BeIn2O4 [I4/mmm] by DFT-r2SCAN => conduction-band effective mass 0.17 m_e
trigonal GaGeSe [P-3m1] by r2SCAN+rVV10 => conduction-band effective mass 0.12 m_e